Compound, System, Method, Remark, ⁶⁷Zn quadrupole coupling C_Q (eQV_zz/h) [MHz]
InGaZnO₄ quenched into the amorphous state at 270 K ps⁻¹, "Zn atom (bonded to 4 O; 3.92 Å from the defect) at an O vacancy (charge 0; the missing O was bonded to 2 In and 1 Ga; nearest metals Ga at 1.1 Å, In at 2.0 Å, In at 3.0 Å, Zn at 3.2 Å and In at 3.6 Å)", LAK on r2SCAN geometries, such values missed their lab check; a learned potential made the glass; includes a lasting rearrangement of the glass, -13.0